First-principles data

| Crystal | Symmetry | System | Method | Remark | Result |
|---|---|---|---|---|---|
| InAl2N3 | Imm2 | +1% biaxial strain in the (010) plane | PBEsol | - | elastic strain energy 2.523 meV atom⁻¹; avg. in-plane stress (+ = tension) 3.592 GPa |
| rhombohedral NbTe2 | R3m | - | vdW-DF-cx | - | average DOS within approximately ±0.2 eV of the Fermi level 0.942 states/eV per atom; mean Fermi speed 2.463 10⁵ m/s |
| hexagonal WHfS4 | P-6m2 | - | r2SCAN+rVV10 | doubtful: it includes the strain energy of another functional's geometry | enthalpy of formation -1.22 eV/atom |
| hexagonal HfTa2 | P6/mmm | - | PET-OMat-S (machine-learned potential) | - | atomic volume 19.9 Å^3/atom |
| rhombohedral ordered GaP0.5Sb0.5 | R3m | ε_biax = +2.4% in the (0001) plane | r2SCAN | - | atomic volume 25.3 Å^3/atom |
| rhombohedral CdCN2 | R-3m | [0001], [11-20] shear strain component = +1.5% | HSE06 | - | computed E_g (direct) 3.674 eV; elastic strain energy 0.140 meV atom⁻¹; tangential stress 0.208 GPa |
| trigonal SnPtS2Te2 | P3m1 | - | HSE06+D3(BJ) | - | computed electronic band gap 0.00 eV |
| orthorhombic TaPt5 | Cmmm | under 8 GPa | r2SCAN+SOC | - | average DOS within approximately ±0.2 eV of the Fermi level 0.667 states/eV per atom |
| tetragonal HfTiMnPt | P4mm | - | HSE03 | - | lowest Γ-point phonon frequency excluding acoustic modes (imaginary reported as negative) 118.7 1/cm |
| cubic MgTiCuZn | F-43m | - | rev-vdW-DF2 | - | average DOS within approximately ±0.2 eV of the Fermi level 0.537 states/eV per atom; mean Fermi speed 4.180 10⁵ m/s |
| orthorhombic AcBr2I | Cmcm | +3% [010] uniaxial strain, lateral dimensions fixed | r2SCAN | without LO-TO splitting | maximum zone-center phonon frequency (no LO-TO splitting) 145 1/cm |
| rhombohedral NaReCl6 | R-3 | - | MS-B86bl | - | average DOS within approximately ±0.2 eV of the Fermi level 0.604 states/eV per atom; near-E_F spin polarization 100 %; maximum site-projected spin moment 1.631 μ_B |